DFT results

With detailed balance with unit sticking on r2SCAN+rVV10//rev-vdW-DF2, we obtain for PhEt adsorbed on Mo(111) (PhEt: ethylbenzene) (remark: the same calculation in rev-vdW-DF2 missed its lab check on binding energies) a base-10 logarithm of the desorption rate constant in s⁻¹ at 200 °C of -7.9, a base-10 logarithm of the desorption rate constant in s⁻¹ at 300 °C of -3.3 and a base-10 logarithm of the desorption rate constant in s⁻¹ at 400 °C of -0.1.